## HCOOH* dissociation to HCO* + OH* on Rh(211) with 1.7 acac/nm² preadsorbed, 1.78 nm² cell, acac: acetylacetonate
rev-vdW-DF2 results
remark: this method missed its lab check on clean surfaces' barriers; the clean surface's cell may differ in width
ΔETS relative to the clean surface (gas-phase reference for both): -0.10 eV

## Ru-site Mg in amorphous Ru₅₀Ti₅₀, averaged over the different sites
DFT (r2SCAN) results
remark: a learned potential made the glass
atoms-in-molecules (AIM) charge on Mg: 1.49 e
V_Bader(Mg): 5.6 Å³
m_Mg: 0 μ_B
nearest-neighbor distance of Mg: 2.57 Å

## nickel silicide Ni₂Si in Pnma, no. 62, one extra Pt atom, on a Ni site, having kicked out the Ni atom
DFT (r2SCAN) results
partial charge on platinum from Bader analysis: -0.95 e
Pt site moment, m(Pt): 0 μ_B
relaxation volume ΔV_rel: 23.4 Å³
minimum Pt-Si distance: 2.41 Å
minimum Pt-Ni distance: 2.65 Å

## Me-amd adsorbed on Al-terminated NiAl(100), Me-amd: N,N'-dimethylacetamidinate
optB88-vdW//rev-vdW-DF2 results
remark: the same calculation in rev-vdW-DF2 missed its lab check
E_f [CH₄(g)/NH₃(g)/H₂(g) reference]: 1.34 eV

## short-circuited Ru(0001)/Pca2_1-ZrO₂(111)/Ru(0001) heterostructure, 6 cation planes thick, hcp Ru strained to fit the film, abrupt single-domain model, polarization counted from cubic fluorite, with 1/2 O added for each outermost cation at its top interface, polarized away from the top interface
RPBE on r²SCAN+rVV10 geometries results
remark: not checked against measurements
electron barrier shift ΔΦe at the upper interface (nonstoichiometric minus stoichiometric): 0.42 eV

## m-HfO₂, F(O)–Ti(Hf) center, at the O site with 3 Hf neighbors (average distance 2.08 Å), spin moment 1 μB in the 0 charge state and 2 μB in the -1 charge state
HISS results
mass-weighted displacement ΔQ between charge states 0 and -1: 1.45 amu^½ Å
largest atom displacement on changing charge state, 0/-1: 0.12 Å

## the reactant complex of the gas-phase ligand exchange Al(C2H5)(CH3)Cl + Zn(C2H5)2 → Al(C2H5)2Cl + Zn(C2H5)(CH3), singlet
ωB97X-D3(BJ) results
d(Zn–C) for the bond formed by the reaction: 4.34 Å
MBO of the Zn–C bond that forms in the reaction: 0.00

## reaction MoOCl4(g) + 3 SiH3CH3(g) → MoSi2(s) + SiCl4(g) + CO(g) + 5 H2(g) + 2 CH4(g)
optB88-vdW//rev-vdW-DF2 results
remark: this method missed its lab check, putting depositions too far uphill
electronic energy change of the reaction, ΔE: -1.57 eV
reaction free energy at 200 °C with each gas at 1 bar: -4.37 eV
reaction free energy at 300 °C with each gas at 1 bar: -4.88 eV
reaction free energy at 400 °C with each gas at 1 bar: -5.40 eV

## the reaction SiH2Cl2* → SiH2Cl* + Cl* on Ru/Si-terminated CsCl-type RuSi(110) precovered with 16.5 Ru per nm², 0.97 nm² cell
r²SCAN+rVV10//rev-vdW-DF2 results
remark: the same calculation in rev-vdW-DF2 missed its lab check on clean surfaces' barriers; the surface itself rearranges; the program warned about an electronic state; an adsorbed state may be short-lived; a lower path, on which other bonds change too, may exist; the path may rise further; only an estimate, as no saddle converged
activation energy of the reverse reaction from the separately adsorbed products: 3.19 eV

## Zr at the [11̄00](112̄2) STGB in hcp Ru (tilt axis [11̄00], boundary plane (112̄2)), Ru substitutional site, 1.2 Å off the boundary plane, 1 solute/0.95 nm²
DFT (r2SCAN) results
remark: this method missed its lab check
E_seg vs. substitutional solute in bulk Ru (E_seg < 0: segregation favored): -0.29 eV

## splitting of adsorbed Ir(cod) into adsorbed Ir(cyclo[CCH₂CH₂CHCHCH₂CH₂CH]) and adsorbed H on iridium(100), cod: 1,5-cyclooctadiene
harmonic transition-state theory on RPBE//rev-vdW-DF2 results
200 °C forward rate constant, log10(k/s⁻¹): 4.4
300 °C forward rate constant, log10(k/s⁻¹): 5.8
400 °C forward rate constant, log10(k/s⁻¹): 6.8
common logarithm of the rate constant of the back reaction in s⁻¹ per site, at 300 °C and unit coverages: 7.9

## TaN(100) (cubic, clean, distorted), O atom (bonded to H and C, and to Ta of the surface) of intact adsorbed CF3COOH, adsorption density 0.65 nm⁻²
RPBE ΔSCF on r²SCAN+rVV10 geometries results
remark: its lab check passed, but had no case like this; the thin slab distorts; the surface is metastable, as it has a lower form; the slab is probably too thin, so it may be 0.4 eV off
EB(O 1s) (EF = 0, calibrated to one experimental line): 533.21 eV

## a shorted capacitor of polar (Pca21) Hf0.5Zr0.5O2 (001) between Mo(110) electrodes, 8 cation planes thick, ordered alloy, bcc Mo strained to fit the film, abrupt single-domain model, polarization counted from cubic fluorite, with Mo in place of all the outermost cations and 1 O added for each outermost cation at its top interface, polarized toward the top interface
r²SCAN+rVV10 results
remark: not checked against measurements
electron barrier shift ΔΦe at the upper interface (nonstoichiometric minus stoichiometric): 0.86 eV

## interstitial H near the interface of SiO2 on relaxed Si0.5Ge0.5(001), Si₀.₅Ge₀.₅ side of interface 1, 8.6 Å in, coordinated by 2 Si when charged +1 and by 1 Si when charged -1
TASK results
remark: one site in one model; the same calculation in HSE06 missed its lab check
effective correlation energy U for defect charge q = 0: -0.44 eV

## reaction Cu(hfac)(vtms)* → Cu(hfac)* + vtms* on Al-terminated θ-CuAl2(001) precovered with 1.6 CH3CH(CH2)CH3 per nm², 1.83 nm² cell, hfac: hexafluoroacetylacetonate, vtms: vinyltrimethylsilane, SiC5H12
RPBE//rev-vdW-DF2 results
remark: the layer has a lower arrangement that the search missed; the barrier may be too high, as the path starts above the reactants' lowest state; the saddle has no imaginary mode on a rigid slab; the layer rearranges into a lower form than its reference
intrinsic activation energy of the surface step, from the adsorbed reactant: 0.96 eV
ETS − E(gas-phase reactant): -0.07 eV

## cleavage by OH⁻ with N(CH₃)₄⁺ of the Si–N bond of Si(OSiH₃)(NH₂)₂–NHSiH₃, a silicon oxynitride cluster, in aqueous medium, with 3 extra waters treated explicitly, 1 mol L⁻¹ preassembled etchant, via an associative path other than the lowest path identified
r²SCAN-D4/SMD//B3LYP-D4 results
remark: this method missed its lab check; ωB97M-V's Si-N barriers are far below those from measured etch rates
Gibbs free energy barrier at 25 °C (largest rise from the reactants or any preceding minimum): 52.4 kJ mol⁻¹

## beta-Ga₂O₃ in C2/m, no. 12, C(O)–Si(Ga) center, charge 0, spin 1/2, on the Ga site with 4 O at a mean 1.84 Å and the O site with 3 Ga at a mean 1.87 Å, about C1 symmetry, nucleus: Ga with 3 O at 1.86 to 1.91 Å and 1 C at 1.89 Å, 1.89 Å from the atom with the most spin
PBEsol on HSE06 geometries results
⁶⁹Ga quadrupole coupling constant: -39.9 MHz
∫(ρ↑ − ρ↓) dV over the atom's Voronoi cell: 0.011 electrons

## amorphous indium gallium oxide with an atomic In:Ga ratio of 1:5, Ga atom (bonded to 4 O; 3.21 Å from the defect) at an O vacancy with one H 4.1 Å away (charge +1; as H on metal; the missing O was bonded to 3 Ga; the metals nearest to the vacant site are Ga at 2.2 Å, Ga at 2.6 Å, Ga at 2.9 Å, Ga at 3.1 Å and Ga at 3.1 Å)
DFT (r2SCAN) results
remark: not checked against measurements; a learned potential made the glass; without the cell's charged background, about 0.2 eV higher per unit of positive charge; with the core hole its sign may differ
initial-state Ga 1s core-level shift (CLS) from the mean Ga binding energy in the defect-free film: 0.23 eV
initial-state contribution to the Ga 1s binding energy shift, referenced to the same atom with no defect present: -0.01 eV

## 4H polytype SiC(112̄0), adsorbed H coverage 29.8 nm⁻² on the initially clean surface, removal of one surface atom as CH4(g), A = 1.07 nm² per surface cell
rev-vdW-DF2//r²SCAN+rVV10 results
remark: not checked against measurements; a rebuilt layer, which a real surface needn't reach; an upper bound
energy cost of removal at the easiest site found, with any ligands abstracted from the surface: 2.04 eV

## amorphous InGaZnO4 with 6.9 OH per nm², band of the Al-O stretch of OH bonded to Al and In (one mode per cell) at the reacting site before the step O-H* + O-AlCl2* → (O)2AlCl* + HCl (earlier: AlCl3 monomer binds at O-H and loses Cl as HCl), 1.2 nm² cell
r²SCAN+rVV10 results
remark: not checked against measurements; one small patch, and a learned potential made the glass; other bonds also changed, which the equation doesn't show
IR intensity per cell with the field normal to the surface: 46 km/mol

## Re in P63/mmc, free-standing 1.25 nm diameter [0001] nanowire, 37 atoms per repeat
PBEsol on rescaled r²SCAN geometries results
remark: not checked against measurements
formation energy per atom relative to the parent bulk crystal at 0 K: 1.017 eV atom⁻¹
surface excess energy based on nominal area at 0 K: 3.48 J/m2

## reaction Mo(PhEt)2* → Mo(PhEt)* + PhEt* on Mo(111), PhEt: ethylbenzene
optB88-vdW//rev-vdW-DF2 results
remark: this method puts whole depositions too far uphill; an adsorbate's ring lies on the surface, and has nearly left its metal
reaction energy relative to isolated adsorbed species, without coadsorbate interactions: -2.97 eV

## amorphous-phase SiO₂, θ(F) = 4.1 nm⁻², ligand transfer F* + GeCl4 → Cl* + GeFCl3, which hands Cl to a top Si atom (originally bonded to 3 O and 1 F), A = 1.45 nm² per surface cell
transition-state theory on ωB97M-V//r²SCAN+rVV10 with a CCSD(T) cluster correction results
remark: r2SCAN+rVV10 missed its lab check on barriers; one patch of a glass that a learned potential made; the surface is metastable, as it has a lower form
log10 of the reaction rate per free site (s⁻¹) from the gas at 1 Torr and 150 °C: -21.2
log10 of the reaction rate per free site (s⁻¹) from the gas at 1 Torr and 250 °C: -17.0
log10 of the reaction rate per free site (s⁻¹) from the gas at 1 Torr and 350 °C: -14.1
log10 of the rate constant (s⁻¹) from the adsorbed state at 150 °C: -16.0
log10 of the rate constant (s⁻¹) from the adsorbed state at 250 °C: -10.6
log10 of the rate constant (s⁻¹) from the adsorbed state at 350 °C: -7.0

## surface reaction cyclo[CH(SiH)CHCHCHCH]* → (C5H5)* + SiH* over the Si-terminated (110) plane of Mo₅Si₃
rev-vdW-DF2 results
remark: this method missed its lab check
intrinsic activation energy of the surface step, from the adsorbed reactant: 0.91 eV

## β-Si₃N₄(0001) termination carrying 6.0 NH₂ + 6.0 NH per nm², N atom (in a molecule with no bond to the surface; bonded to 2 C and Ti; accepting an H bond from N; one of 4 alike) of intact adsorbed Ti(NMe2)4, adsorption density 0.67 nm⁻²
r²SCAN ΔSCF on r²SCAN+rVV10 geometries results
remark: not checked against measurements
N 1s binding energy minus that of N bonded to 2 C and Ti in gas-phase Ti(NMe2)4: -0.65 eV
initial-state part of the N 1s shift (relative to N bonded to 2 C and Ti in gaseous Ti(NMe2)4): 0.17 eV
final-state (screening) part of the N 1s shift (relative to N bonded to 2 C and Ti in gaseous Ti(NMe2)4): -0.82 eV

## aluminum antimonide AlSb in F4̄3m, no. 216, substitutional Cu on the Al site at the Al-core 30° Shockley partial, Burgers vector 1/6⟨112⟩, line along ⟨110⟩, glide plane (111), core structure: glide set, with its core atoms paired along the line, one defect per 17.5 Å of line
DFT (r2SCAN) results
nearest-neighbour distance of Cu in the bulk, charge state -2: 2.54 Å
Löwdin partial charge of Cu in the bulk for the -2 charge state: 0.65 e

## interstitial Al in amorphous La₂O₃, +3 charge state, average over supercells
DFT (r2SCAN) results
remark: a learned potential made the glass; a saddle is unconfirmed
strain energy of the amorphous host at the migration saddle point: 5.92 eV

## amorphous indium gallium oxide with an atomic In:Ga ratio of 1:2, O atom (bonded to 3 In and 1 Ga at 1.98 to 2.24 Å), defect-free, melt-quenched sample 6
DFT (r2SCAN) results
remark: such values missed their lab check; a learned potential made the glass
¹⁷O QCC (C_Q): 3.52 MHz
EFG tensor asymmetry: 0.44

## Co/Si-terminated CoSi(100) with one Si atom in the outermost plane replaced by Sc
BEEF-vdW on rescaled rev-vdW-DF2 geometries results
remark: the same calculation in rev-vdW-DF2 missed its lab check on pure metals; the clean slab may be magnetic
substitutional energy of Sc at the Si site (μ_Sc and μ_Si from the pure solids): -0.26 eV

## amorphous gallium zinc oxide with an atomic Ga:Zn ratio of 1:2, O atom (bonded to 1 Ga and 2 Zn; 3.08 Å from the defect) at interstitial H (charge -1; as H on metal; nearest metals Ga at 1.6 Å, Zn at 2.9 Å, Zn at 3.1 Å, Ga at 3.2 Å and Zn at 3.4 Å)
DFT (r2SCAN) results
remark: not checked against measurements; a learned potential made the glass; usually not the lowest form at this charge; without the cell's charged background, about 0.2 eV higher per unit of positive charge; with the core hole its sign may differ
initial-state O 1s core-level shift (CLS) from the mean O binding energy in the defect-free film: 0.12 eV
initial-state contribution to the O 1s binding energy shift, referenced to the same atom with no defect present: 0.02 eV

## alpha-Al2O3 in R-3c, Ca on Al's site next to Cl on O's site, charge +1, spin 1/2, about C1 symmetry, nucleus: O with 3 Al at 1.85 to 1.94 Å, 1 Ca at 2.09 Å and 1 O at 2.09 Å, 2.09 Å from the atom with the most spin
DD-PBE0 on HSE06 geometries results
¹⁷O Fermi contact term: -87.4 MHz
¹⁷O dipolar hyperfine coupling T (A∥ = a_iso + 2T): -68.1 MHz
CQ(¹⁷O): -6.13 MHz
∫(ρ↑ − ρ↓) dV over the atom's Voronoi cell: 0.401 electrons

## gas-phase dissociative electron attachment e⁻ + Mn(EtCp)(OH) → Mn(OH)⁻ + EtCp
B2GP-PLYP-D3(BJ)//ωB97X-D3(BJ) results
remark: not checked against measurements
thermodynamic threshold energy at 0 K: 2.30 eV